DFT results

With HSE06 hybrid DFT, we obtain for LuNiGa in P-6m2 (remark: doubtful: it includes the strain energy of another functional's geometry) an energy of formation of -0.61 eV per atom. Calculations on Sb2Te3 in P2_1/m, #11 with r2SCAN meta-GGA yield an energy of formation of -0.10 eV per atom. As measured, Sb2Te3 (rhombohedral, R-3m) has a formation enthalpy of -56.5 kJ/mol (298 K). Calculations on K2NiF4-type Rb2ZnF4 with HSE06 hybrid DFT yield a density of 4.324 g/cm³, a mean distance to the nearest neighbour of 2.278 Å, a lattice constant a of 4.172 Å, a lattice constant c of 13.78 Å and a mean distance from the Zn site to its 6 nearest neighbours of 2.062 Å. In the lab, it shows a = 4.104, c = 13.28 Å (K2NiF4 type). With r2SCAN+D3(BJ), we obtain for TlGaSSe in P6_3mc, #186 a calculated smallest direct gap of 0.456 eV. With HSE03, we obtain for ordered Hf0.5Ti0.25Zr0.25N in P2/m, #10 a volume of 11.2 Å³ per atom. Calculations on ordered CoGa0.25Al0.75 in Pmmm, #47 with PET-OMat-S (machine-learned potential) yield a bulk modulus of 175 GPa. Calculations on NiAuIn4 in P4/mmm, #123 with r2SCAN meta-GGA yield an elastic Debye temperature of 225.7 K. With PET-OMat-S (machine-learned potential), we obtain for Au4Al3 in I4/mmm, #139 a shear modulus (Hill average) of 26.58 GPa, a Young's modulus (Hill average) of 73.76 GPa and a Poisson's ratio (Hill average) of 0.388.